Simulation summary

Fe2InSi [P4/mmm] / DFT (PBEsol) / bulk modulus B 152 GPa